Computed values

1. a-SiO2 at 4.1 OH nm⁻² with surface-bound O-Co(CO)2* from the CpCo(CO)2 + O-H* ligand-exchange step with cyclopentadiene elimination, H2 adsorbed, 1.45 nm² supercell: optB88-vdW//r²SCAN+rVV10 (remark: not checked against measurements; one patch of a glass that a learned potential made; the precursor's own reaction is doubtful; the slab has a lower form) molecular ΔE_ads (negative for binding) -0.05 eV
2. bare Mo(110) slab, MoCl5 adsorbed on a full inhibitor layer of (dimethylamino)dimethyl(octyl)silane (bound by SiMe2(nOct)(NMe2) → SiC12H28N* + ½ H2; 2.6 per nm²), less one molecule per cell,, 1.54 nm² supercell: optB88-vdW//r²SCAN+rVV10 (remark: not checked against measurements; the inhibitors move aside, over an unknown barrier) molecular ΔE_ads (negative for binding) -6.38 eV
3. bare W(110) slab, HfCl4 adsorbed on a full inhibitor layer of CF3C2H4SH (bound by CF3C2H4SH → C3H4SF3* + ½ H2; 6.1 per nm²), 1.48 nm² supercell: r²SCAN+rVV10 (remark: not checked against measurements) molecular ΔE_ads (negative for binding) -0.35 eV
4. amorphous HfO2 with 6.7 OH per nm², tris(cyclopentadienyl)lanthanum adsorbed on a full inhibitor layer of (dimethylamino)trimethylsilane (bound by SiMe3(NMe2) + H* → SiC3H9* + C2H7N; 2.5 per nm²), 1.19 nm² cell: rev-vdW-DF2//r²SCAN+rVV10 (remark: not checked against measurements; one patch of a glass that a learned potential made) molecular ΔE_ads (negative for binding) -0.94 eV
5. bare Ru(0001), tris(tert-butoxy)(hydroxy)silane adsorbed on a full inhibitor layer of butanethiol (bound by BuSH → C4H9S* + ½ H2; 5.7 per nm²), 1.57 nm² cell: rev-vdW-DF2//r²SCAN+rVV10 (remark: not checked against measurements) molecular ΔE_ads (negative for binding) -0.63 eV
6. TiN(100) (clean surface), bis(ethylcyclopentadienyl)ruthenium adsorbed on a full inhibitor layer of 1-octanethiol (bound by OctSH → C8H17S* + ½ H2; 5.6 per nm²), less one molecule per cell,, 1.78 nm² supercell: r²SCAN+rVV10 (remark: not checked against measurements; the reference layer relaxed to a lower form) molecular ΔE_ads (negative for binding) -0.57 eV
7. a-Al2O3 with an OH site density of 7.2 sites/nm², MoCl5 adsorbed on a full inhibitor layer of phenylphosphonic acid (bound by PhPO3H2 + OH* → PC6H6O3* + H2O; 3.6 per nm²), less one molecule per cell,, 1.11 nm² supercell: r²SCAN+rVV10 (remark: not checked against measurements; one patch of a glass that a learned potential made; the reference layer relaxed to a lower form; the slab has a lower form) molecular ΔE_ads (negative for binding) -1.13 eV
8. AlN(0001), with NH2 on three in four of the top Al atoms and NH3 on the rest, carrying the product of N-H* + MoO2(acac)2 → N-MoO(OH)(acac)2*, H2 adsorbed, 1.00 nm² supercell: HSE06-D3(BJ)//r²SCAN+rVV10 (remark: not checked against measurements; the polar slab has an unscreened field; the precursor's own reaction is doubtful; the reference surface relaxed to a lower form) molecular ΔE_ads (negative for binding) -0.14 eV
9. amorphous MoO3 with 4.1 OH per nm² (a model of molybdenum's native oxide), bis(ethylcyclopentadienyl)ruthenium adsorbed on a full inhibitor layer of 3-hexyne (bound by hexyne + H* → C6H11*; 2.7 per nm²), less one molecule per cell,, 1.46 nm² cell: r²SCAN+rVV10 (remark: not checked against measurements; one patch of a glass that a learned potential made) molecular ΔE_ads (negative for binding) -0.80 eV
10. adsorbate-free (111) surface of CoSi2 whose outermost trilayer is Si-Co-Si, HfCl4 adsorbed on a full inhibitor layer of (dimethylamino)trimethylsilane (bound by SiMe3(NMe2) → SiC5H14N* + H*; 2.7 per nm²), 1.10 nm² supercell: rev-vdW-DF2//r²SCAN+rVV10 (remark: not checked against measurements) molecular ΔE_ads (negative for binding) -0.32 eV
11. amorphous Si3N4 with 4.3 NH2 and 4.3 NH per nm², (cyclopentadienyl)tris(dimethylamido)hafnium adsorbed on a full inhibitor layer of octylphosphonic acid (bound by OctPO3H2 + NH2* → PC8H18O3* + NH3; 4.3 per nm²), 1.16 nm² cell: r²SCAN+rVV10 (remark: not checked against measurements; one patch of a glass that a learned potential made; the slab has a lower form) molecular ΔE_ads (negative for binding) -0.59 eV
12. H/Ge(100)-(2×1) at one H per dimer atom, aniline adsorbed, 1.28 nm² supercell: r²SCAN+rVV10 (remark: not checked against measurements) molecular ΔE_ads (negative for binding) -0.39 eV
13. OH/H-terminated Si(100)-(2×1) (one of each per dimer, all OH on the same side of the dimer row), MoCl5 adsorbed on a full inhibitor layer of (dimethylamino)trimethylsilane (bound by SiMe3(NMe2) + H* → SiC3H9* + C2H7N; 3.4 per nm²), 1.18 nm² supercell: optB88-vdW//r²SCAN+rVV10 (remark: not checked against measurements) molecular ΔE_ads (negative for binding) -0.81 eV
14. bare Rh(111) slab, MoCl5 adsorbed on a full inhibitor layer of (dimethylamino)trimethylsilane (bound by SiMe3(NMe2) → SiC5H14N* + ½ H2; 2.0 per nm²), 0.99 nm² supercell: optB88-vdW//r²SCAN+rVV10 (remark: not checked against measurements; its electronic state is in doubt; r2SCAN+rVV10's magnetism here may be an artefact; the inhibitors move aside, over an unknown barrier) molecular ΔE_ads (negative for binding) -3.46 eV
15. bare Cu(100) slab, tricarbonyl(trimethylenemethane)ruthenium adsorbed on a full inhibitor layer of aniline (bound by aniline → C6H6N* + ½ H2; 3.9 per nm²), 1.01 nm² supercell: rev-vdW-DF2//r²SCAN+rVV10 (remark: not checked against measurements) molecular ΔE_ads (negative for binding) -0.51 eV
16. (0001)-oriented hexagonal La2O3 with a hydroxyl-terminated surface carrying 10.0 OH sites per nm², HfCl4 adsorbed on a full inhibitor layer of aniline (bound by aniline + OH* → C6H6N* + H2O; 3.3 per nm²), less one molecule per cell,, 1.20 nm² supercell: ωB97M-V//r²SCAN+rVV10 (remark: not checked against measurements; the slab has a lower form; the surface has many forms, and lower ones may exist) molecular ΔE_ads (negative for binding) -1.93 eV